DFT results

r2SCAN+rVV10 predicts that the etch step HF(g) → F (on 1 In) + H (on 1 As) (HF splitting its H-F bond, starting over In and As) on bare (110) surface of InAs (periodic slab with a lateral area of 1.57 nm²) (remark: charges from the smooth valence density) has a net atomic charge of the reacting In in the TS from Bader analysis of 0.74 e, a net atomic charge of the reacting As in the TS from Bader analysis of -0.62 e, a net atomic charge of the reacting F in the TS from Bader analysis of -0.75 e and a net atomic charge of the reacting H in the TS from Bader analysis of 0.23 e.